DFT results

Formula	Symmetry	Case	Functional	Remark	Result	measured
CuInSn	P4mm	-	optB88-vdW	-	cell volume per atom 21.8 Å3/atom	-
BaNiSn2	Cmcm	-	r²SCAN	-	cell volume per atom 26.2 Å3/atom	-
ScSe3	Cmcm, #63	uniaxial strain ∥ [010]: -1.2%	rev-vdW-DF2	-	calculated band gap 0.00 eV	-
ZrCoGe	Pnma, #62	-0.5% equibiaxial strain in (001)	PBEsol	-	DOS near E_F (about ±0.4 eV) 0.721 states/eV per atom; E_strained − E_unstrained 0.619 meV per atom; half-trace of the in-plane stress tensor (compression negative) -1.335 GPa	-
Zr2WAu	P4/mmm, #123	-	MACE-MPA-0 (machine-learned potential)	without LO-TO splitting	highest-frequency Γ mode without LO–TO splitting 181 cm⁻¹	-
C6H10S2	P21/c	-1.5% biaxial strain in the (001) plane	HSE06+D3	-	calculated minimum direct band gap 4.646 eV; harmonic mean of the directional hole effective masses 1.279 m_e	-
Rb2TeBr2Cl2I2	C2/m, #12	uniaxial strain ∥ [010]: -4.5%	PBEsol	-	calculated minimum direct band gap 1.986 eV	-
Cd3Zn2Se3Te2	Cm, #8	-2.25% strain along [100], no Poisson relaxation	PBEsol	-	harmonic mean of the directional hole effective masses 0.404 m_e; E_strained − E_unstrained 4.144 meV per atom; axial stress under uniaxial loading (tensile positive) -2.010 GPa	-
Fe3Si (triiron silicide)	Fm-3m, #225	uniaxial strain ∥ [001]: +1.2%	HSE06	-	net magnetic moment μ 1.97 μ_B/atom	unstrained Fe3Si (D0_3 (AlFe3 type), Fm-3m): saturation moment per atom 1.21 μB (6.5 K)
PbZnOTe	P63mc, #186	-	TM	doubtful: the cell isn't fully relaxed	cell volume per atom 22.8 Å3/atom	-
Cs3AsF6	Fm-3m	-	PET-MAD-S 1.6 (machine-learned potential)	-	cell volume per atom 22.7 Å3/atom	-
Ca2HfO4	I4/mmm, #139	-	HSE06	-	conduction-band effective mass 0.46 m_e	-
Zr4VC3N2	R-3m, #166	-	PET-OMAD-S (machine-learned potential)	-	softest optical mode frequency at q = 0 (negative if unstable) 112.5 cm⁻¹	-
NaSrTiNbO6	F-43m, #216	-	r²SCAN	-	ΔH_f -3.13 eV atom⁻¹	-
Ga2F3	C2/m, #12	P = 8 GPa	HSE06	-	cell volume per atom 13.0 Å3/atom	-
Ba2IrO4	I4/mmm, #139	-1% equibiaxial strain in (001)	r²SCAN	-	cell volume per atom 15.2 Å3/atom	-